Calculated properties

We ran r²SCAN on Na2CdGe2S6 (Cc) (remark: signs depend on the cell's orientation) and found that its piezoelectric stress coefficient (e11) is 0.11 C/m², its piezoelectric stress coefficient (e12) is -0.03 C/m², its piezoelectric stress coefficient (e13) is 0.18 C/m², its piezoelectric stress coefficient (e15) is 0.05 C/m², its piezoelectric stress coefficient (e24) is 0.05 C/m² and its piezoelectric stress coefficient (e26) is -0.13 C/m².

When LaY7O12 (I212121) is calculated with r²SCAN (remark: signs depend on the cell's orientation), the piezoelectric stress coefficient (e14) is 0.07 C/m², the piezoelectric stress coefficient (e25) is 0.06 C/m² and the piezoelectric stress coefficient (e36) is 0.05 C/m².

We ran r²SCAN+rVV10 and r²SCAN on Ba2LaInSe5 (Cmc2_1) (remark: signs depend on the cell's orientation) and found that its piezoelectric stress coefficient (e15) is 0.05 C/m², its piezoelectric stress coefficient (e24) is 0.18 C/m², its piezoelectric stress coefficient (e31) is -0.02 C/m², its piezoelectric stress coefficient (e32) is 0.25 C/m² and its piezoelectric stress coefficient (e33) is -0.09 C/m².

When SrCa2(TeO3)3 (P2_1) is calculated with r²SCAN (remark: signs depend on the cell's orientation), the piezoelectric stress coefficient (e14) is 0.06 C/m², the piezoelectric stress coefficient (e16) is -0.09 C/m², the piezoelectric stress coefficient (e21) is -0.13 C/m², the piezoelectric stress coefficient (e22) is 0.14 C/m², the piezoelectric stress coefficient (e23) is -0.05 C/m² and the piezoelectric stress coefficient (e25) is 0.06 C/m².

When lithium hexafluoroferrate(III) (Li3FeF6) (Pna2_1) is calculated with r²SCAN+U and HSE06 (remark: signs depend on the cell's orientation), the piezoelectric stress coefficient (e15) is 0.02 C/m², the piezoelectric stress coefficient (e24) is -0.18 C/m², the piezoelectric stress coefficient (e31) is -0.08 C/m², the piezoelectric stress coefficient (e32) is -0.12 C/m² and the piezoelectric stress coefficient (e33) is -0.03 C/m².

When Al4CON2 (I-42m) is calculated with r²SCAN (remark: signs depend on the cell's orientation), the piezoelectric stress coefficient (e14) is -0.35 C/m² and the piezoelectric stress coefficient (e36) is -0.33 C/m².

We ran r²SCAN on Rb2LiAsO4 (Cmc2_1) (remark: signs depend on the cell's orientation) and found that its piezoelectric stress coefficient (e15) is -0.05 C/m², its piezoelectric stress coefficient (e24) is -0.07 C/m², its piezoelectric stress coefficient (e31) is 0.02 C/m², its piezoelectric stress coefficient (e32) is -0.03 C/m² and its piezoelectric stress coefficient (e33) is 0.03 C/m².

We ran r²SCAN on Zn5SeS4 (P3m1) (remark: signs depend on the cell's orientation) and found that its piezoelectric stress coefficient (e15) is 0.09 C/m², its piezoelectric stress coefficient (e22) is -0.02 C/m², its piezoelectric stress coefficient (e31) is 0.12 C/m² and its piezoelectric stress coefficient (e33) is -0.15 C/m².

We ran r²SCAN on BaCaSn2O6 (Pmn2_1) (remark: signs depend on the cell's orientation) and found that its piezoelectric stress coefficient (e15) is -0.27 C/m², its piezoelectric stress coefficient (e24) is -0.24 C/m², its piezoelectric stress coefficient (e31) is 0.09 C/m², its piezoelectric stress coefficient (e32) is -0.12 C/m² and its piezoelectric stress coefficient (e33) is -0.50 C/m².

When zinc succinate (ZnH4C4O4) (C2) is calculated with r²SCAN (remark: signs depend on the cell's orientation), the piezoelectric stress coefficient (e34) is 0.12 C/m² and the piezoelectric stress coefficient (e36) is 0.09 C/m².

When SrLaVO4 (I4mm) is calculated with r²SCAN+U and HSE06 (remark: signs depend on the cell's orientation), the piezoelectric stress coefficient (e15) is 0.52 C/m², the piezoelectric stress coefficient (e31) is 0.22 C/m² and the piezoelectric stress coefficient (e33) is -0.13 C/m².

We ran r²SCAN+U and HSE06 on Mn3B7O13I (F-43c) (remark: signs depend on the cell's orientation) and found that its piezoelectric stress coefficient (e14) is 0.73 C/m².

When HgZnS2 (Cm) is calculated with r²SCAN (remark: signs depend on the cell's orientation), the piezoelectric stress coefficient (e11) is 0.47 C/m², the piezoelectric stress coefficient (e12) is -0.18 C/m², the piezoelectric stress coefficient (e13) is -0.28 C/m², the piezoelectric stress coefficient (e15) is 0.21 C/m², the piezoelectric stress coefficient (e24) is -0.40 C/m² and the piezoelectric stress coefficient (e26) is -0.20 C/m².

When TiP2S6 (Fdd2) is calculated with r²SCAN (remark: signs depend on the cell's orientation), the piezoelectric stress coefficient (e15) is -0.03 C/m², the piezoelectric stress coefficient (e24) is 0.07 C/m², the piezoelectric stress coefficient (e31) is 0.07 C/m², the piezoelectric stress coefficient (e32) is 0.10 C/m² and the piezoelectric stress coefficient (e33) is 0.19 C/m².

When Bi7Ta3O18 (P1) is calculated with r²SCAN (remark: signs depend on the cell's orientation), the piezoelectric stress coefficient (e31) is -0.38 C/m², the piezoelectric stress coefficient (e32) is -0.54 C/m², the piezoelectric stress coefficient (e33) is 0.22 C/m², the piezoelectric stress coefficient (e34) is -0.02 C/m², the piezoelectric stress coefficient (e35) is 0.09 C/m² and the piezoelectric stress coefficient (e36) is 0.33 C/m².

When perovskite lanthanum tungsten nitride is calculated with r²SCAN (remark: signs depend on the cell's orientation), the piezoelectric stress coefficient (e15) is -6.69 C/m², the piezoelectric stress coefficient (e22) is -1.22 C/m², the piezoelectric stress coefficient (e31) is -1.92 C/m² and the piezoelectric stress coefficient (e33) is -4.44 C/m².